Simulation summary

r²SCANh run on SrGaSiH in P3m1 finished: formation energy per atom = -0.52 eV atom⁻¹
r²SCAN run on Ba2Cu2O5 in Pbam finished: formation energy per atom = -1.68 eV atom⁻¹